Calculated properties

With HSE06 hybrid DFT, we obtain for substitutional Ag on the Mg site (next to 6 Mg and 8 Y) in Mg₃Y₄Ga (P4/mmm) (1 out of 12) an energy of substitution of -0.25 eV.
With GGA-PBEsol, we obtain for a thin film exposing the (100) face of Ca₂Ni₂Ge (film thickness ~9 Å, plane indexed on the ordered lattice, Li replacing the outermost Ca atoms) an E_vac − E_F of 3.54 eV.
With r2SCAN+D3(BJ)-ATM, we obtain for substitutional Bi on the Se site (next to 3 Ta) in TaMoS₃Se (P3m1) (1 out of 6) an energy of substitution of 2.01 eV.
With r2SCAN meta-GGA, we obtain for the neutral Pt self-interstitial in Sr₂RhPt₃Si₄ (P4̄m2) (30-atom supercell, referenced to the pure elements) a formation enthalpy of 1.60 eV.
Calculations on Hf₂CuNi₅ (Pmm2) with HSE06 hybrid DFT (remark: doubtful: it includes the strain energy of another functional's geometry) yield an excess enthalpy over a mechanical mixture of Pmmn HfNi₃ and Pmmn HfCu₃ of -2.565 meV/atom.
With r2SCAN meta-GGA, we obtain for Sn substituting for In in InAl3P4 (P-4m2) (1 in 4) (remark: doubtful) a total magnetic moment per cell of 0.480 μB and a maximum local spin moment of 0.069 μB.
With HSE06 hybrid DFT, we obtain for calcite CaCO3 (R-3c) a cell length a of 5.003 Å and a c lattice constant of 17.15 Å. Experimentally, CaCO3 (R-3c) has a = 4.989, c = 17.08 Å (calcite, X-ray powder diffraction).
Calculations on Ag₄Al₅ (100) (P1̄) (thickness t = 4.0 Å) with HSE06 hybrid DFT yield a calculated electronic band gap of 0.00 eV.